PBEsol (partly with r2SCAN force constants) + T-matrix and Boltzmann transport gives substitutional In on the Si site in beta-silicon nitride (P6<sub>3</sub>/m, no. 176) (q = -3, In relaxed off-site to a vacancy–interstitial-like geometry, no electron–phonon scattering, defect density 1e20 cm⁻³, isotropic average) (remark: the same calculation in r2SCAN missed its lab check on dopants that give free carriers; the defect's scattering is probably a little low; this method makes the pure crystal's conductivity far too high) an added thermal resistivity at 300 K of 14 m K/kW.